formula  case  theory  remark  ¹³⁹La isotropic hyperfine coupling constant [MHz]  b(¹³⁹La) (A∥ = a$_{iso}$ + 2b) [MHz]
corundum (alumina)  $\mathrm{Ca_{Al}}$-$\mathrm{La_{Al}}$, charge 0, spin 1/2, about C1 symmetry, nucleus: La with 10 O at 2.14 to 2.99 Å, part of the defect, 4.09 Å from the atom with the most spin  DD-PBE0 on HSE06 geometries  the isotropic part lacks core polarization  71.3  50.8